monolayer molybdenum diselenide contacted by ruthenium(0001)
functional: r²SCAN+rVV10 with HSE06 band edges
remark: this method failed a lab check: a barrier's change between two contacts, against spectra
Ec − EF at the interface: 0.816 eV
EF − Ev at the interface: 0.989 eV

cubic titanium carbide (100)/cubic ruthenium ditelluride (100) interface
functional: r²SCAN+rVV10 with HSE06 band edges
remark: this method failed a lab check: a barrier's change between two metals on one substrate
Ec − EF at the interface: -0.38 eV
EF − Ev at the interface: 1.08 eV